amorphous InGaZnO4 with 6.9 OH per nm², band of the bend of OH bonded to Ga and In (the 2nd highest in wavenumber of 4 such; one mode per cell) at the reacting site before the step O-H* + MoO2Cl2 → O-MoO2Cl* + HCl, 1.2 nm² cell; PBEsol (remark: not checked against measurements; one small patch, and a learned potential made the glass; rough, from few k-points); infrared band strength per cell, summed over the two in-plane axes 140 km/mol
a shorted capacitor of tetragonal (P4mm) BaTiO3 (001) between O-ended IrO2(110) electrodes, 11 cation planes thick, ending in BaO, rutile IrO2 strained to fit the film, single domain, polarity named as it started, planes counted from the interface that the polarization points away from; r²SCAN+rVV10 (remark: not checked against measurements; the film didn't stay uniform, so its phase and any polarization are only the starting ones; an interface reacted); Fermi-level density of states of cation layer 7 2e-06 per eV per cation; Fermi-level density of states of cation layer 8 0.00017 per eV per cation; Fermi-level density of states of cation layer 9 0.00015 per eV per cation; Fermi-level density of states of cation layer 10 0.0035 per eV per cation; Fermi-level density of states of cation layer 11 0.019 per eV per cation